First-principles data

optB88-vdW//rev-vdW-DF2 gives the reaction Ru(EtCp)(dmpd)* → Ru(cyclo[C(CHCH3)CHCHCHCH])(dmpd)* + H* on Ru(0001) precovered with 7.5 NH per nm² (1.59 nm² cell, dmpd: 2,4-dimethylpentadienyl) (remark: the same calculation in rev-vdW-DF2 missed its lab check on clean surfaces' barriers; it binds differently on the clean surface) an energy of the transition state less that on the clean surface, both relative to the gas of 0.97 eV.

rev-vdW-DF2 gives the reaction MoO2Cl2* + Si* → MoO2Cl* + SiCl* on Mo(110) precovered with 16.9 Si per nm² (1.12 nm² cell) (remark: this method missed its lab check on clean surfaces' barriers; the clean surface's value is doubtful) an energy of the transition state less that on the clean surface, both relative to the gas of 3.79 eV.